Computed values

With r²SCAN, we obtain for In_As in CuAu-type In0.5Ga0.5As (an ordered alloy, in its lowest form at each charge) (remark: not checked against measurements) a lowest principal value of the elastic dipole (positive if it expands the crystal) (charge 0) of -6.7 eV, a middle principal value of the elastic dipole (positive if it expands the crystal) (charge 0) of 8.9 eV and a highest principal value of the elastic dipole (positive if it expands the crystal) (charge 0) of 11.3 eV.
With HSEsol, we obtain for the Al_Ge–Si_Ge center in rutile GeO2 (in its lowest form at each charge) (remark: the supercell may bias an open shell's anisotropy; not checked against measurements) a lowest principal value of the elastic dipole (positive if it expands the crystal) (charge 0) of -9.9 eV, a middle principal value of the elastic dipole (positive if it expands the crystal) (charge 0) of -6.5 eV and a highest principal value of the elastic dipole (positive if it expands the crystal) (charge 0) of -4.9 eV.
Calculations on B on Mg's site next to Li on Mg's site in MgO (Fm-3m) (in its lowest form at each charge) with HSE (remark: not checked against measurements) yield a lowest principal value of the elastic dipole (positive if it expands the crystal) (charge 0) of -2.9 eV, a middle principal value of the elastic dipole (positive if it expands the crystal) (charge 0) of -0.7 eV and a highest principal value of the elastic dipole (positive if it expands the crystal) (charge 0) of 5.8 eV.
Calculations on the N_O–Zr_Sc center in cubic Sc2O3 (in its lowest form at each charge) with DD-r²SCAN (remark: the supercell may bias an open shell's anisotropy; not checked against measurements) yield a lowest principal value of the elastic dipole (positive if it expands the crystal) (charge +1, Fermi level at the valence band top) of 3.9 eV, a middle principal value of the elastic dipole (positive if it expands the crystal) (charge +1, Fermi level at the valence band top) of 4.7 eV and a highest principal value of the elastic dipole (positive if it expands the crystal) (charge +1, Fermi level at the valence band top) of 6.7 eV.
Calculations on the O_As–Si_Al center in zinc-blende AlAs (in its lowest form at each charge) with DD-r²SCAN (remark: the pair may not be bound; not checked against measurements) yield a lowest principal value of the elastic dipole (positive if it expands the crystal) (charge +2, Fermi level at the valence band top) of -11.3 eV, a middle principal value of the elastic dipole (positive if it expands the crystal) (charge +2, Fermi level at the valence band top) of -0.1 eV and a highest principal value of the elastic dipole (positive if it expands the crystal) (charge +2, Fermi level at the valence band top) of 0.8 eV.
With HSE, we obtain for the Hf_Si–P_Si center in β-Si3N4 (P6_3/m) (in its lowest form at each charge) (remark: not checked against measurements) a lowest principal value of the elastic dipole (positive if it expands the crystal) (charge -3, Fermi level at the valence band top) of 9.7 eV, a middle principal value of the elastic dipole (positive if it expands the crystal) (charge -3, Fermi level at the valence band top) of 24.9 eV and a highest principal value of the elastic dipole (positive if it expands the crystal) (charge -3, Fermi level at the valence band top) of 35.4 eV.
Calculations on the Ga_As–N_As center in ZB GaAs (in its lowest form at each charge) with r²SCAN (remark: the spin is unsure) yield a lowest principal value of the elastic dipole (positive if it expands the crystal) (charge 0) of -13.2 eV, a middle principal value of the elastic dipole (positive if it expands the crystal) (charge 0) of -12.2 eV and a highest principal value of the elastic dipole (positive if it expands the crystal) (charge 0) of -8.4 eV.
Calculations on P on Si's site next to P on Si's site in Si2N2O (Cmc21) (in its lowest form at each charge) with DD-r²SCAN (remark: not checked against measurements) yield a lowest principal value of the elastic dipole (positive if it expands the crystal) (charge 0) of -11.6 eV, a middle principal value of the elastic dipole (positive if it expands the crystal) (charge 0) of -4.1 eV and a highest principal value of the elastic dipole (positive if it expands the crystal) (charge 0) of 8.9 eV.
Calculations on Y on Al's site next to Zn on Al's site in α-Al2O3 (R-3c) (in its lowest form at each charge) with HSEsol (remark: the supercell may bias an open shell's anisotropy; not checked against measurements) yield a lowest principal value of the elastic dipole (positive if it expands the crystal) (charge 0) of 20.6 eV, a middle principal value of the elastic dipole (positive if it expands the crystal) (charge 0) of 29.1 eV and a highest principal value of the elastic dipole (positive if it expands the crystal) (charge 0) of 35.0 eV.
Calculations on Fe_Sn in cassiterite (SnO2) (in its lowest form at each charge) with r²SCAN (remark: the supercell may bias an open shell's anisotropy; not checked against measurements) yield a lowest principal value of the elastic dipole (positive if it expands the crystal) (charge 0) of -13.7 eV, a middle principal value of the elastic dipole (positive if it expands the crystal) (charge 0) of -6.2 eV and a highest principal value of the elastic dipole (positive if it expands the crystal) (charge 0) of -4.7 eV.
With HSE, we obtain for the Al_Hf–Si_Hf center in monoclinic HfO2 (in its lowest form at each charge) (remark: not checked against measurements) a lowest principal value of the elastic dipole (positive if it expands the crystal) (charge -1, Fermi level at the valence band top) of -19.9 eV, a middle principal value of the elastic dipole (positive if it expands the crystal) (charge -1, Fermi level at the valence band top) of -7.5 eV and a highest principal value of the elastic dipole (positive if it expands the crystal) (charge -1, Fermi level at the valence band top) of 3.5 eV.
Calculations on Be on Ga's site next to Ge on Ga's site in wurtzite GaN (P63mc) (in its lowest form at each charge) with HSE (remark: not checked against measurements) yield a lowest principal value of the elastic dipole (positive if it expands the crystal) (charge 0) of -11.0 eV, a middle principal value of the elastic dipole (positive if it expands the crystal) (charge 0) of -10.7 eV and a highest principal value of the elastic dipole (positive if it expands the crystal) (charge 0) of -9.7 eV.